r2SCAN+rVV10 predicts that the Ca2LaIr (021) surface (Pnma) has a work function of 2.73 eV.

r²SCAN predicts that SrCoGe3 (I4mm) has a formation energy of -0.35 eV/atom.

anisotropic Eliashberg theory in r2SCAN predicts that TiGa2 (I41/amd) has a superconducting temperature by anisotropic Eliashberg theory in r2SCAN, with any correction for spin-orbit coupling of 0.0 K.

Meep, on r2SCAN predicts that ThCr2Si2-type YIr2Si2 has a wire-grid extinction ratio at 193 nm of 25.2 dB and a wire-grid transmittance at 193 nm of 29 %.

r²SCAN predicts that the (211) surface of Mg3TaIr4 (Im-3m) has a surface energy of 2.45 J/m2.

HSE06 gives MgBe2Se3 (Cmc2_1) a calculated least direct gap of 4.45 eV, a calculated band gap with spin-orbit coupling of 4.23 eV, a density of 3.91 g/cm³ and an energy above competing phases of 33 meV/atom.

r²SCAN predicts that G-phase Ti6Co7Al16 has a formation energy of -0.49 eV/atom.

Boltzmann equation in r2SCAN+rVV10 predicts that MgGeAs2 (I-42d) has a share of the lattice thermal conductivity that is tunnelling between modes at 300 K by the Boltzmann equation in r2SCAN of 1.03 %, a ratio of the best direction's lattice thermal conductivity to the worst's at 300 K by the Boltzmann equation in r2SCAN of 1.12, a lattice thermal conductivity in its worst direction at 300 K by the Boltzmann equation in r2SCAN of 14.24 W/(m K), a mean width of the phonons, as a share of their frequency, at 300 K by the Boltzmann equation in r2SCAN of 0.64 % and a mean lattice thermal conductivity in r2SCAN with dispersion forces at 300 K of 14.8 W/(m K).

r²SCAN gives the ThRhGa (10-10) surface (P-62m) a surface energy of 1.47 J/m2.

r2SCAN+rVV10 gives AlGe2Sb (I-42d) a formation energy of 0.03 eV/atom.

r²SCAN gives the Y5BSe4 (001) surface (I4/m) a work function of 2.69 eV.

r²SCAN gives MnZn8 (I4/mmm) a shear modulus of 32 GPa and a Young's modulus of 87 GPa.